Calculations on a vanadium substitutional on Si next to a B substitutional on C in 4H-silicon carbide (P6_3mc, no. 186) (4H polytype, charge -1, spin 1/2, on the quasi-cubic site of C and the quasi-cubic site of Si, about Cs symmetry, nucleus: Si with 4 C at 1.86 to 1.90 Å, 3.0 Å from the atom with the most spin, mean of 2 alike) with DD-PBE0 on HSE06 geometries (remark: a mean over unlike nuclei or directions; sensitive to the k-mesh; the isotropic part lacks core polarization) yield an A_iso(²⁹Si) of -30.3 MHz and an axial component b of the ²⁹Si hyperfine tensor (A∥ = a + 2b) of -1.14 MHz.